Simulation summary

Task: estimate the DFT (r2SCAN) result for FeAl₆ (Cmcm) (slab: large).
Answer: r²SCAN adsorption energy of Cl -1.76 eV, E_ads of OH (r2SCAN) -1.79 eV and r2SCAN adsorption energy of Cl relative to that of OH 0.03 eV

Task: estimate the DFT (r2SCAN) result for ordered TiGa₀.₅Al₀.₅ (P4/mmm) (slab: large) (remark: −2.41 eV on another face).
Answer: r²SCAN adsorption energy of Cl -1.83 eV